| formula | space group | case | measured | theory | remark | EA [eV] |
|---|---|---|---|---|---|---|
| ScInO3 | R-3 | (11-20) surface, 10.7 Å film | - | HSE06 hybrid DFT | - | 3.60 |
| rhombohedral Zn$_{5}$SSe$_{2}$Te$_{2}$ | #160 | (11-20) surface, 8.3 Å thin film | - | DFT (PBE) | - | 3.77 |
| wurtzite AlP | P63mc | (11-20) surface, 11.7 Å film | - | rSCAN | - | 3.90 |
| trigonal ZrSSe | #156 | isolated sheet, 1L | - | DFT-LDA | doubtful | 5.42 |
| InSbSe$_{2}$Te | - | isolated sheet | - | PBE+D3 | doubtful | 5.01 |
| CdHgSTe | R3m | (11-20) surface, 4.4 Å film | - | DFT (PBEsol) | - | 3.89 |
| rhombohedral B$_{2}$NP | #160 | (11-20) surface, 5.8 Å thin film | - | HSE06 hybrid DFT | - | 3.85 |
| aluminium antimonide | - | (110) surface, 4.4 Å thin film | electron affinity 3.6 eV (single crystal, (110) face, 300 K) | DFT-LDA | - | 3.87 |
| alpha-quartz beryllium difluoride | - | (0001) surface, 10.4 Å thin film | - | PW91 | - | 2.50 |
| rhombohedral Cd$_{2}$Hg$_{2}$SeTe$_{3}$ | #160 | (11-20) surface, 11.6 Å thin film | - | PBE+D3(BJ) | - | 4.31 |
| ZnSiN2 | R-3m | (11-20) surface, 8.5 Å film | - | DFT-LDA | - | 3.97 |
| monoclinic Te$_{8}$Se | #5 | (100) surface, 11.1 Å thin film | - | DFT (PBE) | - | 4.15 |
| In3Ga2P3As2 | Cm | (010) surface, 8.3 Å film | - | DFT (PBE) | - | 3.93 |
| zinc-blende SiGe | #216 | (110) surface, H-passivated thin film, t = 4.0 Å | - | HSE06@PBE | - | 2.58 |
| HfZrSnSe$_{2}$S$_{4}$ | - | isolated sheet | - | r2SCAN meta-GGA | doubtful | 5.33 |
| rock-salt silver(I) chloride | - | (110) surface, 9.6 Å thin film | AgCl (Fm-3m): electron affinity 3 eV | PW91 | - | 4.62 |
| 3R-molybdenum(IV) sulfide | - | isolated sheet, 1L | MoS2 (P63/mmc): electron affinity 4 eV | PBE+D3(BJ) | - | 4.14 |
| Ge$_{2}$Sb$_{2}$Se$_{5}$ | - | isolated sheet | - | DFT (PBEsol) | - | 4.71 |
| trigonal SrCdZnAs$_{2}$ | #156 | (11-20) surface, 8.6 Å thin film | - | DFT-LDA | - | 3.68 |
| 6H-zinc(II) sulfide | - | (10-10) surface, 10.9 Å thin film | ZnS (zincblende, F-43m): electron affinity 3.9 eV | HSE06@PBE | - | 3.77 |
| Zr$_{4}$Se$_{4}$TeS$_{3}$ | - | isolated sheet | - | HSEsol | doubtful | 5.11 |
| W2SSe3 | P2/m | sheet, 2 layers | - | PBE+D3(BJ) | - | 3.90 |
| GaAlO3 | R3c | (11-20) surface, 4.9 Å film | - | DFT (PBEsol) | - | 4.79 |
| cubic magnesium telluride | #216 | (110) surface, 6.9 Å thin film | - | rSCAN | - | 3.33 |
| rhombohedral HgZnTe$_{2}$ | #160 | (11-20) surface, 4.4 Å thin film | - | DFT (PBEsol) | - | 3.51 |
| trigonal In$_{3}$P$_{2}$Sb | #156 | (11-20) surface, 4.3 Å thin film | - | DFT (PBEsol) | - | 3.64 |
| rhombohedral InAlAsSb | #160 | (11-20) surface, 4.3 Å thin film | - | HSEsol | - | 3.53 |
| orthorhombic In$_{2}$AlN$_{3}$ | #44 | (010) surface, 15.2 Å thin film | - | DFT (PBEsol) | - | 4.58 |
| orthorhombic InAlN$_{2}$ | #33 | (010) surface, 16.6 Å thin film | - | PBE+D3 | - | 4.19 |
| monoclinic SnSi$_{3}$ | #10 | (100) surface, H-passivated thin film, t = 11.4 Å | - | r2SCAN meta-GGA | - | 3.86 |
| 1T-SnSSe | - | isolated sheet, 3-layer | - | PBE+D3(BJ) | doubtful | 5.03 |
| In3GaSe3S | Cm | sheet, 2 layers | - | DFT-LDA | doubtful | 4.52 |